Computed values

crystal	space group	theory	remark	energy of mixing from Ti3VO8 and W3VO8 in the Cm structure [meV/atom]
Ti<sub>2</sub>WVO<sub>8</sub>	Cm	r2SCAN	doubtful: it includes the strain energy of another functional's geometry	-57.20